Calculations on the complex formed by a tin substitutional and a zinc substitutional in diamond cubic silicon (charge -1, spin 1/2, about C3v symmetry, nucleus: Si with 4 Si at 2.35 to 2.36 Å, 5.89 Å from the atom with the most spin, mean of 3 alike) with PBEsol on HSE06 geometries yield a Voronoi spin population of the atom of 0.030 electrons.
Calculations on the complex formed by nitrogen at the carbon position and the fluorine interstitial in 4H-silicon carbide (4H polytype, charge +1, spin 1/2, on the quasi-cubic site of C, about Cs symmetry, nucleus: Si with 1 N at 1.79 Å and 3 C at 1.86 to 1.88 Å, 1.79 Å from the atom with the most spin, mean of 2 alike) with PBEsol on HSE06 geometries (remark: this charge is never the stable one) yield a Voronoi spin population of the atom of 0.007 electrons.
Calculations on copper at the zirconium position in monoclinic zirconium dioxide (charge 0, spin 1/2, about C1 symmetry, nucleus: Zr with 7 O at 2.08 to 2.18 Å, 2.08 Å from the atom with the most spin) with DD-PBE0 on HSE06 geometries yield a Voronoi spin population of the atom of -0.019 electrons.
Calculations on Sn on Si's site next to interstitial O in alpha-quartz SiO2 [P3221] (charge +1, spin 1/2, about C1 symmetry, nucleus: Si with 4 O at 1.60 to 1.62 Å, 4.33 Å from the atom with the most spin) with DD-PBE0 on HSE06 geometries yield a Voronoi spin population of the atom of 0.000 electrons.
With r2SCAN on HSE06 geometries, we obtain for a nitrogen vacancy defect in β-silicon nitride (charge -2, spin 1/2, on the N site with 3 Si at a mean 1.74 Å, about Cs symmetry, nucleus: Si with 3 N at 1.83 to 1.91 Å and 2 Si at 2.47 Å, with the most spin) a Voronoi spin population of the atom of 0.240 electrons.
With HSE06, we obtain for a hafnium vacancy defect in baddeleyite-type hafnia (charge -1, spin 1/2, about C1 symmetry, nucleus: Hf with 7 O at 2.05 to 2.24 Å, 5.77 Å from the atom with the most spin) (remark: the state is in doubt) a Voronoi spin population of the atom of 0.000 electrons.
Calculations on copper at the hafnium position in HZO (HfZrO4) [Pc] (polar orthorhombic phase, Hf and Zr in alternate (001) planes, charge +1, spin 2, about C1 symmetry, nucleus: Zr with 7 O at 2.04 to 2.30 Å, 3.62 Å from the atom with the most spin) with r2SCAN on HSE06 geometries (remark: this charge is never the stable one; a lower, rearranged state exists) yield a Voronoi spin population of the atom of 0.004 electrons.
With PBEsol on HSE06 geometries, we obtain for manganese at the indium position in c-indium(III) oxide (charge 0, spin 2, on the In site with 6 O at a mean 2.19 Å, about C2 symmetry, nucleus: Mn with 6 O at 1.93 to 2.30 Å, part of the defect and with the most spin) a Voronoi spin population of the atom of 3.570 electrons.
With DD-PBE0 on HSE06 geometries, we obtain for a vacancy of O next to a vacancy of O in hexagonal La2O3 [P-3m1] (charge -2, spin 1, on the O site with 6 La at a mean 2.73 Å and the O site with 4 La at a mean 2.39 Å, about Cs symmetry, nucleus: La with 6 O at 2.38 to 2.85 Å, 3.69 Å from the atom with the most spin) a Voronoi spin population of the atom of 0.084 electrons.